First-principles data

Formula & Symmetry & Functional & Result \\
\hline
CsYO2 & P63/mmc & r²SCAN & electron mass (in the ab plane) 0.41 m_e; electron mass (along c) 0.78 m_e \\
PuVO5 & C2/c & r²SCAN & electron mass (at 3° from c) 5.4 m_e; electron mass (at 3° from the normal to the bc plane) 24 m_e; electron mass (along b) 34 m_e \\
CsMnBr$_2$Cl & P4/mmm & r2SCAN+U+rVV10 & electron mass (in the ab plane) 0.30 m_e; electron mass (along c) 0.38 m_e \\
Ba$_2$SiSe$_4$ & Ama2 & r2SCAN+rVV10 & electron mass (along c) 0.43 m_e; electron mass (along a) 0.68 m_e; electron mass (along b) 0.94 m_e \\
Np$_3$S$_5$ & Pnma & r²SCAN & electron mass (along b) 3.7 m_e; electron mass (along a) 22 m_e; electron mass (along c) 25 m_e \\
CsFeAlH$_6$ & P312 & r²SCAN & electron mass (in the ab plane) 1.1 m_e; electron mass (along c) 1.3 m_e \\
C$_6$H$_6$ClN & Pnma & r2SCAN+rVV10 & electron mass (along b) 0.85 m_e; electron mass (along a) 1.0 m_e; electron mass (along c) 1.1 m_e \\
YAuOSe & P21 & r²SCAN & electron mass (along a) 0.72 m_e; electron mass (along b) 0.79 m_e; electron mass (normal to the ab plane) 43 m_e \\
C$_{14}$H$_{20}$N$_2$O$_2$ & P2$_1$/c & r2SCAN+rVV10 & electron mass (normal to the bc plane) 3.2 m_e; electron mass (along c) 21 m_e; electron mass (along b) 29 m_e \\
CH$_8$N$_3$O$_4$PS & C2/c & r2SCAN+rVV10 & electron mass (along c) 1.1 m_e; electron mass (along b) 1.1 m_e \\
ordered AuSe$_{0.5}$S$_{0.5}$ & Cm & r2SCAN+rVV10 & electron mass (at 19° from [101]) 0.17 m_e; electron mass (along b) 0.19 m_e; electron mass (at 3° from [10−1]) 2.7 m_e \\
Ta$_2$WO$_6$ & P4$_2$/mnm & r2SCAN+U & electron mass (in the ab plane) 1.1 m_e; electron mass (along c) 1.1 m_e \\
Ag2(NO3)Cl & Pnma & r²SCAN & electron mass (along b) 0.65 m_e; electron mass (along a) 2.4 m_e; electron mass (along c) 8.4 m_e \\
ordered CdTe$_{0.5}$S$_{0.5}$ & I$\bar{4}$2d & r2SCAN+rVV10 & electron mass (in the ab plane) 0.13 m_e; electron mass (along c) 0.12 m_e \\
FrGaS2 & C2/c & r2SCAN+rVV10 & electron mass (at 3° from the normal to the ab plane) 0.26 m_e; electron mass (at 3° from a) 0.32 m_e; electron mass (along b) 0.38 m_e \\
Ba$_2$InO$_3$Br & P4/nmm & r²SCAN & electron mass (in the ab plane) 0.31 m_e; electron mass (along c) 0.65 m_e \\
Rb$_3$Nb$_2$Br$_9$ & P6$_3$/mmc & r2SCAN+rVV10 & electron mass (in the ab plane) 26 m_e; electron mass (along c) 9.1 m_e \\
C$_{14}$H$_{13}$NO$_6$Zn & P$\bar{1}$ & r2SCAN+rVV10 & electron mass (at 22° from a) 3.5 m_e; electron mass (at 16° from c) 11 m_e; electron mass (at 7° from the normal to the ac plane) 19 m_e \\
CsInP2Se7 & C2 & r2SCAN+rVV10 & electron mass (at 4° from [101]) 0.54 m_e; electron mass (at 21° from [10−1]) 1.2 m_e; electron mass (along b) 3.5 m_e \\
FeTe$_2$O$_5$Br & P2$_1$/c & r2SCAN+U+rVV10 & electron mass (at 9° from the normal to the bc plane) 34 m_e \\
RbLiSi$_2$O$_5$ & P2$_1$ & r²SCAN & electron mass (at 2° from c) 0.47 m_e; electron mass (along b) 0.49 m_e; electron mass (at 2° from the normal to the bc plane) 0.51 m_e \\
AcNiIrO$_6$ & P312 & r2SCAN+U & electron mass (in the ab plane) 3.2 m_e; electron mass (along c) 1.8 m_e \\
SrAl$_4$Se$_7$ & Pmn2$_1$ & r2SCAN+rVV10 & electron mass (along a) 0.24 m_e; electron mass (along c) 0.85 m_e; electron mass (along b) 1.6 m_e \\
KAmBr$_3$ & Cmcm & r2SCAN+rVV10 & electron mass (along a) 0.27 m_e; electron mass (along b) 0.97 m_e; electron mass (along c) 1.6 m_e \\